At the r2SCAN + SOC + Boltzmann transport with a constant mean free path level, orthorhombic MgPd₂ intermetallic (Pnma) (at the r2SCAN equilibrium geometry, lattice constants ordered b < a < c) (remark: the same calculation in r2SCAN missed its lab check; so anisotropic that a polycrystal's value can lie far from the mean) shows an apparent carrier conc. n_Hall at 295 K (from magnitude of avg. R_H) of 1.85 ×10²² cm⁻³ and a Hall mobility per nanometre of carrier mean free path (T = 295 K) of 1.83 cm² V⁻¹ s⁻¹.

At the HSE06 + Boltzmann transport with a constant mean free path level, monoclinic tungsten nickel phosphide (W₂NiP₃) (C2/m) (r²SCAN geometry, b < c < a setting) (remark: the same calculation in r2SCAN missed its lab check) shows an apparent carrier conc. n_Hall at 295 K (from magnitude of avg. R_H) of 1.46 ×10²² cm⁻³ and a Hall mobility per nanometre of carrier mean free path (T = 295 K) of 1.77 cm² V⁻¹ s⁻¹.

According to HSE06 + Boltzmann transport with a constant mean free path, hexagonal rhodium boride (Rh₅B₄) (P6₃/mmc) (r2SCAN lattice parameters and atomic positions) (remark: the same calculation in r2SCAN missed its lab check) has an apparent carrier conc. n_Hall at 295 K (from magnitude of avg. R_H) of 2.44 ×10²² cm⁻³ and a Hall mobility per nanometre of carrier mean free path (T = 295 K) of 1.62 cm² V⁻¹ s⁻¹.

At the PBEsol + Boltzmann transport with a constant mean free path level, YNi2Ge2 (I4/mmm) (r2SCAN structure) (remark: the same calculation in r2SCAN missed its lab check) shows an apparent carrier conc. n_Hall at 295 K (from magnitude of avg. R_H) of 18.7 ×10²² cm⁻³ and a Hall mobility per nanometre of carrier mean free path (T = 295 K) of 0.301 cm² V⁻¹ s⁻¹.

According to HSE06 + Boltzmann transport with a constant mean free path, hexagonal Al₅W intermetallic (P6₃22) (r2SCAN lattice parameters and atomic positions) (remark: the same calculation in r2SCAN missed its lab check) has an apparent carrier conc. n_Hall at 295 K (from magnitude of avg. R_H) of 1.92 ×10²² cm⁻³ and a Hall mobility per nanometre of carrier mean free path (T = 295 K) of 1.28 cm² V⁻¹ s⁻¹.

At the r2SCAN + Boltzmann transport with a constant mean free path level, tetragonal Ti₂Rh intermetallic (I4/mmm) (r2SCAN lattice parameters and atomic positions) (remark: this method missed its lab check) shows an apparent carrier conc. n_Hall at 295 K (from magnitude of avg. R_H) of 8.03 ×10²² cm⁻³ and a Hall mobility per nanometre of carrier mean free path (T = 295 K) of 0.519 cm² V⁻¹ s⁻¹.

According to r2SCAN + Boltzmann transport with a constant mean free path, tetragonal TaTe₄ (tantalum tetratelluride) (P4/mcc) (r2SCAN lattice parameters and atomic positions) (remark: this method missed its lab check; without dispersion, so weakly bound layers or chains may lie too far apart; so anisotropic that a polycrystal's value can lie far from the mean) has an apparent carrier conc. n_Hall at 295 K (from magnitude of avg. R_H) of 0.460 ×10²² cm⁻³ and a Hall mobility per nanometre of carrier mean free path (T = 295 K) of 3.24 cm² V⁻¹ s⁻¹.

At the PBEsol + Boltzmann transport with a constant mean free path level, hexagonal Hf₆CoBi₂ intermetallic (P6̄2m) (r2SCAN lattice parameters and atomic positions) (remark: the same calculation in r2SCAN missed its lab check; so anisotropic that a polycrystal's value can lie far from the mean) shows an apparent carrier conc. n_Hall at 295 K (from magnitude of avg. R_H) of 0.704 ×10²² cm⁻³ and a Hall mobility per nanometre of carrier mean free path (T = 295 K) of 4.88 cm² V⁻¹ s⁻¹.

At the PBEsol + Boltzmann transport with a constant mean free path level, antiperovskite Sc₃SnC (r2SCAN lattice parameters and atomic positions) (remark: the same calculation in r2SCAN missed its lab check) shows an apparent carrier conc. n_Hall at 295 K (from magnitude of avg. R_H) of 1.49 ×10²² cm⁻³ and a Hall mobility per nanometre of carrier mean free path (T = 295 K) of 2.11 cm² V⁻¹ s⁻¹.

At the r2SCAN + Boltzmann transport with a constant mean free path level, cubic Laves phase Al₂Y (r2SCAN lattice parameters and atomic positions) (remark: this method missed its lab check) shows an apparent carrier conc. n_Hall at 295 K (from magnitude of avg. R_H) of 2.81 ×10²² cm⁻³ and a Hall mobility per nanometre of carrier mean free path (T = 295 K) of 1.27 cm² V⁻¹ s⁻¹.

According to LAK + Boltzmann transport with a constant mean free path, A15 Zr3Au (Pm-3n) (r2SCAN structure) (remark: the same calculation in r2SCAN missed its lab check; the mean Hall coefficient's sign depends on the scattering that is assumed) has an apparent carrier conc. n_Hall at 295 K (from magnitude of avg. R_H) of 20.5 ×10²² cm⁻³ and a Hall mobility per nanometre of carrier mean free path (T = 295 K) of 0.207 cm² V⁻¹ s⁻¹.

According to LAK + Boltzmann transport with a constant mean free path, ZrPd (Cmcm) (r2SCAN structure, axes a < c < b) (remark: the same calculation in r2SCAN missed its lab check; the lattice has imaginary phonons at 295 K in one or more functionals) has an apparent carrier conc. n_Hall at 295 K (from magnitude of avg. R_H) of 2.71 ×10²² cm⁻³ and a Hall mobility per nanometre of carrier mean free path (T = 295 K) of 1.29 cm² V⁻¹ s⁻¹.